First-principles data

Within DFT-PBEsol, monoclinic Au9InSn2 [P2] is found to have a density of states within about 0.4 eV of the Fermi level of 0.296 states/eV per atom.